Simulation summary

We ran r2SCAN on ScTi₂CN₂ (Immm) and found that its theoretical band gap is 0.00 eV. We ran r2SCAN on La2BiS (P63/mmc) and found that its shear modulus is 34 GPa and its Young's modulus is 87 GPa. When Cu2Fe2WS5 (P-1) is calculated with r²SCAN+rVV10, the formation energy is -0.53 eV/atom. We ran r²SCAN+rVV10 on TeSeO (P2₁) and found that its volume is 23.8 Å³/atom. We ran r²SCAN+rVV10 on the B₆Sb(101̄4) surface (R3̄m) and found that its surface energy is 1.86 J/m2. When Sr7LaGe2V6O24 (R-3m) is calculated with PBEsol, the volume is 11.2 Å³/atom. When Rb2KI2 (P4/nmm) is calculated with rev-vdW-DF2, the volume is 55.0 Å³/atom. When Si₃BP₅ (P3m1) is calculated with r²SCAN+rVV10, the volume is 17.2 Å³/atom. When K₃Li₂Ti₂F₁₁ (Immm) is calculated with r²SCAN+U, the formation energy is -3.39 eV/atom. We ran r²SCAN, at 300 K with vibrations on TaNb3Be4B4 (P-6m2) and found that its volume at 300 K with vibrations by r2SCAN is 10.11 Å³ per atom. We ran r2SCAN on Ti₄Mn₂SiC₅ (P6₃/mmc) and found that its volume is 10.3 Å³/atom. When Sn2VO3(BO3) (Pc) is calculated with r²SCAN+rVV10, the volume is 11.7 Å³/atom.